| formula | space group | method | result |
|---|---|---|---|
| Mn4P6N12S | I-43m | r2SCAN | quadrupole coupling size (S) 0.263 MHz; highest NQR line (S) 0.131 MHz |
| Sr2YBiO6 | #12 | r²SCAN shifted to the HSE06 gap | refractive index at 589 nm (along b) 2.01; refractive index at 589 nm (nearly perpendicular to the bc plane) 2.02; refractive index at 589 nm (at 9° from c) 2.03 |
| ScPaTe4 | #10 | r²SCAN+rVV10 | electron mass within layers 5.6 m_e; electron density of states mass 7.6 m_e; effective density of conduction states at 300 K 5.3e+20 per cm³; distance to the next conduction band 0.03 eV; hole mass 1.6 m_e; hole mass within layers 1.8 m_e |
| SrCuScSeS2 | #63 | r2SCAN | volume 21.3 Å³ per atom |
| lithium gadolinium tetraphosphate | #15 | HSE06 | computed band gap 8.08 eV |
| Ti6Sn2P | #189 | r2SCAN | elastic constant (C11) 206 GPa; elastic constant (C12) 77.8 GPa; elastic constant (C13) 109 GPa; elastic constant (C33) 149 GPa; elastic constant (C44) 79.6 GPa |
| NaCm(SO4)2 | #2 | r2SCAN | net moment 0.00 μB per formula unit |
| La2MgBi | #123 | r²SCAN+rVV10 | net moment 0.00 μB per atom |